Calculated properties

## Y2CuAl7 [P4mm], neutral Al vacancy (site 2 of 5), 30-atom cell
vdW-DF-cx results
density of states within about 0.4 eV of the Fermi level: 0.331 states/eV per atom